Simulation summary

[HSE06] MgAl2O4 spinel (Fd-3m), Cl on O's site, with the pure elements as reservoirs (remark: not checked against measurements): midgap formation energy = 4.02 eV, equilibrium charge state for a mid-gap Fermi level = 1 e, ΔE_f(q = +1) with the Fermi energy at the VBM = 0.43 eV
[HSE06 on r2SCAN geometries] amorphous In-Ga-Zn oxide (In:Ga:Zn = 2:2:1), O atom (bonded to 3 In; 2.97 Å from the defect) at interstitial H (charge -1; as a hydroxyl; nearest metals Zn at 2.5 Å, In at 2.7 Å, In at 2.8 Å, Ga at 2.9 Å and Zn at 2.9 Å) (remark: such values missed their lab check; a learned potential made the glass; it may ionize in a larger cell; metals trap two of the electrons, and in HSE06 such forms are almost never as stable as charge +1; includes a lasting rearrangement of the glass): nuclear quadrupole coupling constant C_Q of ¹⁷O = 6.31 MHz
[r2SCAN on r2SCAN+rVV10 geometries] adsorbate-free Ru (0001) facet, surface Ru atom (bonded to 9 Ru, and to Co of the adsorbate; level with the adsorbate-free surface's top heavy atom) beside reacted CoCp(CO)2 (split into C6H5CoO (on Ru) and CO (on Ru)), θ = 0.99 nm⁻² (remark: other products may be lower): Bader charge on Ru in the ground state = -0.04 e, net Bader charge of the core-ionized ruthenium atom, core-hole charge included = -0.33 e
[optB88-vdW//r2SCAN+rVV10] amorphous Si3N4 with 4.3 NH2 and 4.3 NH per 100 Å² of surface, WCl5 adsorbed, slab cell with a surface area of 1.16 nm² (remark: not checked against measurements; includes a surface proton's move; one patch of a glass that a learned potential made; the slab has a lower form): energy change on adsorption of the intact molecule (negative if bound) = -2.27 eV